DFT results

At the transition-state theory on optB88-vdW//r2SCAN+rVV10 level, the reaction SiH2I2 → SiH2I* + I* on pristine TiN(100) (1.16 nm² supercell, gas pressure 10 Pa) (remark: r2SCAN+rVV10 missed its lab check on sticking probabilities; no saddle was found) shows a log10 of the forward rate per site in s⁻¹, ignoring the reverse reaction (250 °C) of 4.1. According to transition-state theory on r2SCAN+rVV10, the reaction Hf(NMe2)4 → HfC6H18N3* + C2H6N* (Hf(NMe2)4 = tetrakis(dimethylamido)hafnium) on 0.50 ML O/Mo(110) in the (2×1) phase (3-fold hollow sites) (1.12 nm² supercell, gas pressure 10 Pa) (remark: this method missed its lab check on sticking probabilities; no saddle was found; the adsorbed molecule has a nearly broken bond) has a log10 of the forward rate per site in s⁻¹, ignoring the reverse reaction (250 °C) of 4.1.